First-principles data

compound  symmetry  system  functional  remark  result
InP  F-43m  Si on P's site at the P core of the Lomer edge dislocation, Burgers vector 1/2⟨110⟩, line along ⟨110⟩, glide plane (001), core structure: 5/7 ring, one defect per 16.7 Å of line  dielectric-dependent r²SCAN hybrid on r²SCAN geometries  the same calculation in r2SCAN missed its lab check in Si; includes the potential of a charged line, which depends on the cell; the crystal between the cell's cores is strongly sheared  segregation energy to the dislocation for charge state -1, sign chosen so that positive means attraction 0.90 eV
GaP  F-43m  interstitial H at the P core of the Lomer edge dislocation, Burgers vector 1/2⟨110⟩, line along ⟨110⟩, glide plane (001), core structure: 5/7 ring, one defect per 15.4 Å of line  r2SCAN meta-GGA  this method missed its lab check in Si; may be much too strong, as the cell's other dislocations add to the shear; the crystal between the cell's cores is strongly sheared  segregation energy to the dislocation for charge state 0, sign chosen so that positive means attraction 1.02 eV
hexagonal zirconium  No. 194  substitutional W on the Zr site at a prismatic ⟨a⟩ edge dislocation, dislocation with 1/3⟨11-20⟩ Burgers vector on the (1-100) slip plane, line sense along [0001], supercell length 10.2 Å per defect along the line  DFT (PBEsol)  the same calculation in r2SCAN missed its lab check in other metals  binding energy to the dislocation (positive = attractive) 0.89 eV
ZnSe  F-43m  Cu on Zn's site at the Zn core of the 30° Shockley partial, Burgers vector 1/6⟨112⟩, line along ⟨110⟩, glide plane (111), core structure: glide set, unreconstructed, one defect per 16.0 Å of line  r2SCAN meta-GGA  this method missed its lab check in Si; includes the potential of a charged line, which depends on the cell  segregation energy to the dislocation for charge state -1, sign chosen so that positive means attraction 0.85 eV
cubic aluminium arsenide  No. 216  oxygen on the arsenic sublattice at the Al-core 30° Shockley partial dislocation, Burgers vector 1/6⟨112⟩, line along ⟨110⟩, glide plane (111), core structure: glide set, with its core atoms paired along the line, one defect per 16.1 Å of line  dielectric-dependent r²SCAN hybrid on r²SCAN geometries  the same calculation in r2SCAN missed its lab check in Si; includes the potential of a charged line, which depends on the cell  segregation energy to the dislocation for charge state +1, sign chosen so that positive means attraction 1.13 eV
cubic gallium monoarsenide  No. 216  Be_Ga substitutional defect in the Ga core of a pure-edge Lomer dislocation, Burgers vector 1/2⟨110⟩, line along ⟨110⟩, glide plane (001), core structure: 5/7 ring, one defect per 16.0 Å of line  r2SCAN meta-GGA  this method missed its lab check in Si; may be much too strong, as the cell's other dislocations add to the shear; includes the potential of a charged line, which depends on the cell; the crystal between the cell's cores is strongly sheared  binding energy to the dislocation (positive = attractive) at a Fermi level 0.24 eV above the VBM 0.08 eV; binding energy to the dislocation (positive = attractive) at a Fermi level 0.37 eV above the VBM -0.04 eV
GaN  P63mc  O on N's site at the perfect basal screw dislocation, Burgers vector 1/3⟨11-20⟩, line along ⟨11-20⟩, core structure: shuffle set, in the middle of a six-membered ring, one defect per 12.7 Å of line  HSE06 on r²SCAN geometries  the same calculation in r2SCAN missed its lab check in Si  segregation energy to the dislocation for charge state +1, sign chosen so that positive means attraction 0.66 eV
cubic carbon  No. 227  Ge substituting for C at the Lomer dislocation, Burgers vector 1/2⟨110⟩, line along ⟨110⟩, glide plane (001), core structure: 5/7 ring, one defect per 10.1 Å of line  r2SCAN meta-GGA  this method missed its lab check in Si; the crystal between the cell's cores is strongly sheared  binding energy to the dislocation (positive = attractive) at a Fermi level 0.05 eV above the VBM 5.52 eV; binding energy to the dislocation (positive = attractive) at a Fermi level 3.5 eV above the VBM 5.52 eV
cubic elemental silicon  No. 227  90° Shockley partial dislocation with an Hf interstitial, Burgers vector 1/6⟨112⟩, line along ⟨110⟩, glide plane (111), core structure: glide set, with the single-period reconstruction, one defect per 15.4 Å of line  r2SCAN meta-GGA  this method missed its lab check; the clean core has a lower form, which was corrected for  binding energy to the dislocation (positive = attractive) at a Fermi level 0.08 eV above the VBM 1.27 eV; binding energy to the dislocation (positive = attractive) at a Fermi level 0.59 eV above the VBM 1.45 eV
cubic gallium(III) antimonide  No. 216  Ge substituting for Sb at the Sb core of a 30° Shockley partial, Burgers vector 1/6⟨112⟩, line along ⟨110⟩, glide plane (111), core structure: glide set, with its core atoms paired along the line, one defect per 17.3 Å of line  dielectric-dependent r²SCAN hybrid on r²SCAN geometries  the same calculation in r2SCAN missed its lab check in Si; includes the potential of a charged line, which depends on the cell; an electronic state is unsure  segregation energy to the dislocation for charge state -1, sign chosen so that positive means attraction 0.27 eV
SiC  P63mc  interstitial He at the C core of the basal 30° Shockley partial, 4H polytype, Burgers vector 1/3⟨1-100⟩, line along ⟨11-20⟩, glide plane (0001), core structure: glide set, with its core atoms paired along the line, one defect per 12.3 Å of line  r2SCAN meta-GGA  this method missed its lab check in Si  segregation energy to the dislocation for charge state 0, sign chosen so that positive means attraction 1.29 eV
cubic boron monophosphide  No. 216  indium on the boron sublattice at the P-core 30° Shockley partial dislocation, Burgers vector 1/6⟨112⟩, line along ⟨110⟩, glide plane (111), core structure: glide set, with its core atoms paired along the line, one defect per 12.8 Å of line  r2SCAN meta-GGA  this method missed its lab check in Si  binding energy to the dislocation (positive = attractive) at a Fermi level 0.15 eV above the VBM 1.46 eV; binding energy to the dislocation (positive = attractive) at a Fermi level 1.15 eV above the VBM 1.46 eV
cubic columbium  No. 229  Ge_Nb at the 1/2⟨111⟩ edge dislocation, dislocation with b = 1/2⟨111⟩ lying along ⟨112⟩ in the (110) slip plane, defect–image distance 8.0 Å along the line  RPBE on PBEsol geometries  the same calculation in r2SCAN missed its lab check in other metals  binding energy to the dislocation (positive = attractive) 0.56 eV
BAs  F-43m  interstitial Be at the B core of the 90° Shockley partial, Burgers vector 1/6⟨112⟩, line along ⟨110⟩, glide plane (111), core structure: glide set, with the double-period reconstruction, one defect per 13.5 Å of line  HSE06 on r²SCAN geometries  the same calculation in r2SCAN missed its lab check in Si; includes the potential of a charged line, which depends on the cell  binding energy to the dislocation (positive = attractive) at a Fermi level 0.13 eV above the VBM 1.71 eV; binding energy to the dislocation (positive = attractive) at a Fermi level 0.98 eV above the VBM 1.71 eV
Cu  Fm-3m  Os on Cu's site at the 1/2⟨110⟩ 60° dislocation, Burgers vector 1/2⟨110⟩, line along ⟨110⟩, glide plane (111), one defect per 7.6 Å of line  r²SCAN on PBEsol geometries  this method missed its lab check  binding energy to the dislocation (positive = attractive) 0.06 eV
Pt  Fm-3m  Ir on Pt's site at the 1/2⟨110⟩ 60° dislocation, Burgers vector 1/2⟨110⟩, line along ⟨110⟩, glide plane (111), one defect per 8.3 Å of line  RPBE on PBEsol geometries  the same calculation in r2SCAN missed its lab check in other metals; only the best place tried, as it's hardly bound or is repelled  binding energy to the dislocation (positive = attractive) 0.02 eV